Simulation summary

We ran rev-vdW-DF2 on CH2 on CH-precovered Ir(111) (7.8 CH/nm²) (1.03 nm² cell) (remark: this method missed its lab check on clean surfaces; an adsorbed state may be short-lived) and found that its adsorption energy relative to that on the clean surface (positive = destabilized) is 0.30 eV.

When CH3-precovered (6.8 nm⁻²), Al-terminated θ-CuAl2(001) with adsorbed Al(CH3)3 (1.46 nm² cell) is calculated with optB88-vdW//rev-vdW-DF2 (remark: the same calculation in rev-vdW-DF2 missed its lab check on clean surfaces; the surface itself rearranges; it binds differently on the clean surface), the adsorption energy relative to that on the clean surface (positive = destabilized) is 0.38 eV.

We ran r2SCAN+rVV10//rev-vdW-DF2 on N2 on Co/Si-terminated CoSi(100) with 9.4 preadsorbed SiCl per nm² (1.17 nm² cell) (remark: the same calculation in rev-vdW-DF2 missed its lab check on clean surfaces; the slab's lower magnetic state isn't used; it binds differently on the clean surface) and found that its adsorption energy relative to that on the clean surface (positive = destabilized) is 1.01 eV.

When adsorbed MoF6 on Mo(110) with preadsorbed H at 10.7 atoms/nm² (1.12 nm² cell) is calculated with r2SCAN+rVV10//rev-vdW-DF2 (remark: the same calculation in rev-vdW-DF2 missed its lab check on clean surfaces; a bond is so stretched that an adsorbate may be little more than its pieces; an adsorbed state may be short-lived; a ligand has nearly left the adsorbed molecule; it binds differently on the clean surface), the adsorption energy relative to that on the clean surface (positive = destabilized) is 0.63 eV.

When MoF6_ad on the Si-terminated (112) facet of tetragonal MoSi2 in the presence of 16.9 preadsorbed silicon atoms per nm² (1.24 nm² cell) is calculated with RPBE//rev-vdW-DF2 (remark: the same calculation in rev-vdW-DF2 missed its lab check on clean surfaces; the layer rearranges into a lower form than its reference; a ligand has nearly left the adsorbed molecule; the layer has a lower arrangement that the search missed), the adsorption energy relative to that on the clean surface (positive = destabilized) is 0.12 eV.

We ran rev-vdW-DF2 on SiH3N(CH3)2 on Ni/Si-terminated NiSi(111) with 1.7 preadsorbed CH2CHCH2 per nm² (1.16 nm² cell) (remark: this method missed its lab check on clean surfaces; an adsorbed state may be short-lived; it may split as it lands; it binds differently on the clean surface) and found that its adsorption energy relative to that on the clean surface (positive = destabilized) is 0.29 eV.

We ran optB88-vdW//rev-vdW-DF2 on NH2NH adsorbed on Ru(0001) precovered with 1.9 acac per nm² (1.59 nm² cell, acac: acetylacetonate) (remark: the same calculation in rev-vdW-DF2 missed its lab check on clean surfaces; the clean surface's cell may differ in width) and found that its adsorption energy relative to that on the clean surface (positive = destabilized) is 0.13 eV.

When adsorbed RhH(PF3)4 on Rh(111) with preadsorbed P at 5.1 atoms/nm² (1.57 nm² cell) is calculated with rev-vdW-DF2 (remark: this method missed its lab check on clean surfaces; it binds differently on the clean surface), the adsorption energy relative to that on the clean surface (positive = destabilized) is 0.68 eV.

When AlH(CH3) on Al/Ni-terminated NiAl(110) with 8.5 preadsorbed CO per nm² (0.94 nm² cell) is calculated with rev-vdW-DF2 (remark: this method missed its lab check on clean surfaces; the layer rearranges into a higher form than its reference, and a lower one may exist; it binds differently on the clean surface), the adsorption energy relative to that on the clean surface (positive = destabilized) is 0.61 eV.

We ran rev-vdW-DF2 on atomic Cl adsorbed on Si-terminated MnP-type RhSi(011) (axes b < a < c) precovered with 3.8 (Cp) per nm² (1.58 nm² cell) (remark: this method missed its lab check on clean surfaces; the layer rearranges into a higher form than its reference, and a lower one may exist; the search may have missed a lower arrangement of the layer; the clean surface's cell may differ in width) and found that its adsorption energy relative to that on the clean surface (positive = destabilized) is 0.43 eV.

When Cp adsorbed on Si-terminated CoSi2(111) precovered with 2.0 Co(Cp) per nm² (1.49 nm² cell) is calculated with r2SCAN+rVV10//rev-vdW-DF2 (remark: the same calculation in rev-vdW-DF2 missed its lab check on clean surfaces; the clean surface's cell may differ in width), the adsorption energy relative to that on the clean surface (positive = destabilized) is 0.66 eV.

We ran rev-vdW-DF2 on RuH2(PF3)2 adsorbed on Al-terminated RuAl(100) precovered with 7.4 Al per nm² (1.07 nm² cell) (remark: this method missed its lab check on clean surfaces; an adsorbed state may be short-lived) and found that its adsorption energy relative to that on the clean surface (positive = destabilized) is 0.47 eV.